Computed values

compound & space group & theory & remark & result \\
\hline
hexagonal AuCuGa₂O₄ & P6̄m2, hexagonal & MACE-MPA-0 (machine-learned potential) & - & shear modulus (Hill average) 45.69 GPa; Young's modulus (Hill average) 122.4 GPa; elastic constant C11 182.4 GPa; elastic constant C12 72.92 GPa; elastic constant C13 85.42 GPa; elastic constant C33 337.4 GPa \\
tetragonal CaCuAl₆ & P4/mmm, tetragonal & MACE-MPA-0 (machine-learned potential) & - & shear modulus (Hill average) 37.52 GPa; Young's modulus (Hill average) 95.44 GPa; elastic constant C11 113.9 GPa; elastic constant C12 35.86 GPa; elastic constant C13 51.99 GPa; elastic constant C33 123.8 GPa \\
tetragonal AgCuAl₆ & P4/mmm, tetragonal & MACE-MPA-0 (machine-learned potential) & - & shear modulus (Hill average) 14.97 GPa; Young's modulus (Hill average) 42.41 GPa; elastic constant C11 101.7 GPa; elastic constant C12 85.64 GPa; elastic constant C13 66.84 GPa; elastic constant C33 122.3 GPa \\
cubic NbW & Fd3̄m, cubic & PET-OMAD-S (machine-learned potential) & - & shear modulus (Hill average) 66.99 GPa; Young's modulus (Hill average) 182.3 GPa; elastic constant C11 317.3 GPa; elastic constant C12 167.7 GPa; elastic constant C44 62.24 GPa; Poisson's ratio (Hill average) 0.360 \\
hexagonal Y₃CuZn₃Si₂ & P6̄2m, hexagonal & PET-OMat-S (machine-learned potential) & - & shear modulus (Hill average) 56.59 GPa; Young's modulus (Hill average) 137.7 GPa; elastic constant C11 135.2 GPa; elastic constant C12 36.25 GPa; elastic constant C13 60.10 GPa; elastic constant C33 154.7 GPa \\
tetragonal Mg₂Cd₃S₅ & I4̄m2, tetragonal & DFT-r2SCAN & - & shear modulus (Hill average) 18.55 GPa; Young's modulus (Hill average) 50.52 GPa; elastic constant C11 92.68 GPa; elastic constant C12 37.05 GPa; elastic constant C13 54.06 GPa \\
tetragonal Ti₂HfZn₃ & P4/mmm, tetragonal & DFT-PBEsol & - & shear modulus (Hill average) 51.48 GPa; Young's modulus (Hill average) 136.0 GPa; elastic constant C11 150.7 GPa; elastic constant C12 113.5 GPa; elastic constant C13 114.6 GPa; elastic constant C33 152.1 GPa \\
rhombohedral HfMoGe₂ & R3̄m, rhombohedral & PET-MAD-S 1.6 (machine-learned potential) & - & shear modulus (Hill average) 46.25 GPa; Young's modulus (Hill average) 125.1 GPa; elastic constant C11 193.9 GPa; elastic constant C12 91.17 GPa; elastic constant C13 132.9 GPa; elastic constant C33 171.7 GPa \\
Al2LaZn3 & P6/mmm & PET-OMat-S (machine-learned potential) & - & shear modulus (Hill average) 33.24 GPa; Young's modulus (Hill average) 85.95 GPa; elastic constant C11 99.72 GPa; elastic constant C12 56.08 GPa; elastic constant C13 40.43 GPa; elastic constant C33 154.8 GPa \\
tetragonal Sc₂ZnSi₂ & P4/mbm, tetragonal & MACE-MPA-0 (machine-learned potential) & - & shear modulus (Hill average) 60.85 GPa; Young's modulus (Hill average) 148.1 GPa; elastic constant C11 130.5 GPa; elastic constant C12 55.53 GPa; elastic constant C13 59.83 GPa; elastic constant C33 182.9 GPa \\
tetragonal TiPtAg & P4/nmm, tetragonal & PET-MAD-S 1.6 (machine-learned potential) & - & shear modulus (Hill average) 42.07 GPa; Young's modulus (Hill average) 113.9 GPa; elastic constant C11 157.3 GPa; elastic constant C12 141.9 GPa; elastic constant C13 95.41 GPa; elastic constant C33 187.4 GPa \\
EuMg2Au & Cmcm & MACE-MPA-0 (machine-learned potential) & - & shear modulus (Hill average) 20.06 GPa; Young's modulus (Hill average) 51.81 GPa; Poisson's ratio (Hill average) 0.292; longitudinal speed of sound in a polycrystal 3.217 km/s; transverse speed of sound in a polycrystal 1.745 km/s; elastic Debye temperature 198.1 K \\
hexagonal LiGaSi & P6₃/mmc, hexagonal & DFT-PBEsol & - & shear modulus (Hill average) 33.73 GPa; Young's modulus (Hill average) 81.56 GPa; elastic constant C11 186.8 GPa; elastic constant C12 60.11 GPa; elastic constant C13 7.45 GPa; elastic constant C33 37.11 GPa \\
BNbO4 & I-4 & LDA+U & - & shear modulus (Hill average) 35.44 GPa; Young's modulus (Hill average) 98.12 GPa; elastic constant C11 195.1 GPa; elastic constant C12 103.2 GPa; elastic constant C13 125.8 GPa \\
Cu2CoSiS4 & Pc & DFT-PBEsol & not the ground state & shear modulus (Hill average) 37.47 GPa; Young's modulus (Hill average) 99.09 GPa; largest spin moment on one atom 1.988 μB; Poisson's ratio (Hill average) 0.322; longitudinal speed of sound in a polycrystal 5.839 km/s; transverse speed of sound in a polycrystal 2.991 km/s \\
monoclinic AlNbO₄ & - & DFT-r2SCAN & - & shear modulus (Hill average) 83.43 GPa; Young's modulus (Hill average) 218.9 GPa; Poisson's ratio (Hill average) 0.312; longitudinal speed of sound in a polycrystal 8.394 km/s; transverse speed of sound in a polycrystal 4.388 km/s \\
cubic ZnIr₂Te₄ & Fd3̄m, cubic & DFT-PBEsol & - & shear modulus (Hill average) 36.17 GPa; Young's modulus (Hill average) 94.40 GPa; elastic constant C11 122.8 GPa; elastic constant C12 59.46 GPa; elastic constant C44 39.54 GPa \\
monoclinic MgCN₂ & C2/m, monoclinic & DFT-PBEsol & doubtful: it relaxed to a cell whose proportions differ from the given one's by over 8% & shear modulus (Hill average) 25.61 GPa; Young's modulus (Hill average) 70.92 GPa; elastic constant C11 147.4 GPa; elastic constant C12 45.23 GPa; elastic constant C13 60.40 GPa; elastic constant C33 381.9 GPa \\
orthorhombic BaCu₄As₂ & Cmmm, orthorhombic & MACE-MPA-0 (machine-learned potential) & - & shear modulus (Hill average) 21.56 GPa; Young's modulus (Hill average) 56.73 GPa; Poisson's ratio (Hill average) 0.315; longitudinal speed of sound in a polycrystal 3.465 km/s; transverse speed of sound in a polycrystal 1.799 km/s; elastic Debye temperature 223.6 K \\
orthorhombic MgTe₂ & Pnnm, orthorhombic & DFT-PBEsol & - & shear modulus (Hill average) 15.42 GPa; Young's modulus (Hill average) 41.10 GPa; Poisson's ratio (Hill average) 0.332; longitudinal speed of sound in a polycrystal 3.429 km/s; transverse speed of sound in a polycrystal 1.718 km/s \\
cubic NbCoSi & F4̄3m, cubic & PET-OMat-S (machine-learned potential) & - & shear modulus (Hill average) 95.86 GPa; Young's modulus (Hill average) 248.7 GPa; elastic constant C11 341.8 GPa; elastic constant C12 135.4 GPa; elastic constant C44 91.26 GPa; Poisson's ratio (Hill average) 0.297 \\
monoclinic Al₂HfO₅ & C2/c, monoclinic & SevenNet-0 (machine-learned potential) & - & shear modulus (Hill average) 98.84 GPa; Young's modulus (Hill average) 252.8 GPa; Poisson's ratio (Hill average) 0.279; longitudinal speed of sound in a polycrystal 7.187 km/s; transverse speed of sound in a polycrystal 3.980 km/s; elastic Debye temperature 604.9 K \\
Zr2TaRu6In3 & Cmmm & MACE-MPA-0 (machine-learned potential) & - & shear modulus (Hill average) 87.62 GPa; Young's modulus (Hill average) 226.2 GPa; highest zone-centre vibration of the computed cell 218.0 cm⁻¹; energy of mixing from TaRu2In and ZrRu2In in the P4/mmm structure -11.27 meV/atom; Poisson's ratio (Hill average) 0.291; longitudinal speed of sound in a polycrystal 5.256 km/s \\
Rb2Na2ThO4 & C2/m & SevenNet-l3i5 (machine-learned potential) & - & shear modulus (Hill average) 21.91 GPa; Young's modulus (Hill average) 55.26 GPa; Poisson's ratio (Hill average) 0.261; longitudinal speed of sound in a polycrystal 3.808 km/s; transverse speed of sound in a polycrystal 2.165 km/s; elastic Debye temperature 262.9 K \\
monoclinic Ba₂Sr₂AsSbCl₂ & P2/m, monoclinic & MACE-MPA-0 (machine-learned potential) & - & shear modulus (Hill average) 13.22 GPa; Young's modulus (Hill average) 33.37 GPa; Poisson's ratio (Hill average) 0.262; longitudinal speed of sound in a polycrystal 3.198 km/s; transverse speed of sound in a polycrystal 1.816 km/s; elastic Debye temperature 180.2 K \\
tetragonal VTiSi & I4/mmm, tetragonal & MACE-MPA-0 (machine-learned potential) & - & shear modulus (Hill average) 67.44 GPa; Young's modulus (Hill average) 174.0 GPa; elastic constant C11 166.9 GPa; elastic constant C12 130.4 GPa; elastic constant C13 88.88 GPa; elastic constant C33 309.4 GPa \\
tetragonal TmAgSe₂ & P4̄2₁m, tetragonal & MACE-MPA-0 (machine-learned potential) & - & shear modulus (Hill average) 26.89 GPa; Young's modulus (Hill average) 68.17 GPa; elastic constant C11 80.29 GPa; elastic constant C12 34.80 GPa; elastic constant C13 33.82 GPa; elastic constant C33 74.99 GPa \\
cubic LiScAuTl & F4̄3m, cubic & PET-MAD-S 1.6 (machine-learned potential) & - & shear modulus (Hill average) 24.10 GPa; Young's modulus (Hill average) 64.93 GPa; elastic constant C11 79.00 GPa; elastic constant C12 66.88 GPa; elastic constant C44 54.63 GPa; Poisson's ratio (Hill average) 0.347 \\
hexagonal SrIr₃Ga₂ & P6/mmm, hexagonal & DFT-PBEsol & - & shear modulus (Hill average) 79.77 GPa; Young's modulus (Hill average) 206.6 GPa; elastic constant C11 258.4 GPa; elastic constant C12 94.52 GPa; elastic constant C13 130.4 GPa; elastic constant C33 298.1 GPa \\
rhombohedral Cs₃Ga₃Sb₂AsH₃ & R3, rhombohedral & DFT-PBEsol & - & shear modulus (Hill average) 18.27 GPa; Young's modulus (Hill average) 45.35 GPa; highest zone-centre vibration of the computed cell 1592 cm⁻¹; energy of mixing from CsGaSbH and CsGaAsH in the P3m1 structure 0.252 meV/atom; Poisson's ratio (Hill average) 0.241; longitudinal speed of sound in a polycrystal 3.297 km/s \\
CaPb2SnTe4 & P2/m & PET-OMat-S (machine-learned potential) & - & shear modulus (Hill average) 20.19 GPa; Young's modulus (Hill average) 51.86 GPa; Poisson's ratio (Hill average) 0.284; longitudinal speed of sound in a polycrystal 3.196 km/s; transverse speed of sound in a polycrystal 1.754 km/s; elastic Debye temperature 179.2 K \\
Ba2ZrSnO6 & P4/mmm & DFT-PBEsol & - & shear modulus (Hill average) 96.89 GPa; Young's modulus (Hill average) 241.3 GPa; elastic constant C11 301.7 GPa; elastic constant C12 83.06 GPa; elastic constant C13 85.77 GPa \\